DFT results

- Sr2TiZrO6 (P4/mmm): DFT-PBE (remark: doubtful) hole conductivity effective mass (directional harmonic mean) 1.296 m_e
- ordered PbHf0.5Ti0.5O3 (P4mm): DFT-r2SCAN hole conductivity effective mass (directional harmonic mean) 0.544 m_e
- NaMgHBr2 (P2/m): DFT-PBEsol hole conductivity effective mass (directional harmonic mean) 1.132 m_e
- ordered Sc0.75Ga0.25N (R-3m), uniaxial strain ∥ [11-20]: +0.75%: DFT-PBEsol (remark: doubtful: the gap is so narrow that the bands may be inverted) hole conductivity effective mass (directional harmonic mean) 0.512 m_e